DFT results

Formula; Space group; Case; Functional; Result
r-boron monosulfide(0001) surface; R-3m, #166; -; r2SCAN+rVV10; surface energy 0.15 J/m²
monoclinic ZrO2; P21/c; In on Zr's site; r2SCAN, against HSE06's band edges; "defect's donor level, below the conduction-band bottom 4.40 eV; defect's acceptor level, above the valence-band top 0.81 eV; defect's deepest level, from the nearer band edge 0.81 eV"
LiSi3P3; Pmc21, #26; -; r2SCAN meta-GGA; bulk modulus 35 GPa
Bi2Pb2La; Cmcm, #63; -; r2SCAN meta-GGA; energy of formation -0.50 eV per atom
Zr10In3Bi3; P-62m; -; r2SCAN meta-GGA; "density 8.38 g/cm³; energy above competing phases -18 meV/atom; cohesive energy 4.86 eV/atom; states at Fermi level 0.54 per eV per atom"
Ga2Sr3O6; C2/m, #12; -; HSE06 hybrid DFT; "complexity factor of the electrons in HSE06 1; electron mass in HSE06, in the lightest direction 0.30 mₑ; electron mass in HSE06, in the heaviest direction 0.40 mₑ; least vertical distance from the electrons' band to the next, near its edge, in HSE06 2.51 eV; assured complexity factor of the electrons in HSE06 1; assured density-of-states mass of the electrons in HSE06 0.36 mₑ"
Lu2TiO5; Cmcm; -; HSE06 hybrid DFT; "calculated least direct gap 4.87 eV; calculated band gap with spin-orbit coupling 4.78 eV"
TiScNaO4; Pmc21, #26; start: r²SCAN; G0W0 from r2SCAN; "least direct gap by G0W0 from r2SCAN 4.73 eV; excess of the least direct gap over the band gap by G0W0 from r2SCAN 0.02 eV"